DFT results

formula & symmetry & method & remark & formation energy from the elements [eV/atom] \\
\hline
AuGeAs & P3m1 & PBEsol & - & 0.1 \\
TiSn$_3$S$_6$Te$_2$ & P3m1 & LDA & - & -0.6 \\
BeCu$_2$ & I4/mmm & r2SCAN & - & -0.1 \\
AgAu5In2 & I4/mmm & LDA & doubtful: it includes the strain energy of another functional's geometry & -0.1 \\
TlCoF6 & R-3 & r2SCAN & - & -2.0 \\
HfRhCuSn & F-43m & r2SCAN-L & - & -0.5 \\
Y$_4$C$_2$SbAs & P$\bar{6}$m2 & optB88-vdW & - & -0.8 \\
Al$_2$S$_2$Se & Immm & PBEsol & - & -0.9 \\